DFT results

Formula, Space group, Method, Remark, Density of electronic states g(E) within roughly 0.4 eV on either side of the Fermi level [states/eV per atom]
HfTaSe3Te, Pm, DFT-PBE, -, 0.416
palladium, -, SCAN, doubtful, 1.576